DFT results

With DFT-PBEsol, we obtain for the band of the C-C stretch of CH2 bonded to C and Si (mixed with the C-C stretch of CH3 bonded to C; rock of CH3 bonded to C; one mode per cell) at the reacting site before the step O-H* + O-Si(nPr)Cl2* → (O)2Si(nPr)Cl* + HCl (earlier: Si(nPr)Cl3 binds at O-H and loses Cl as HCl) on amorphous SiO2 surface with 4.1 OH groups per nm² (1.5 nm² cell) (remark: not checked against measurements; one small patch, and a learned potential made the glass) an IIR per cell (E ⊥ surface) of 0.0 km/mol.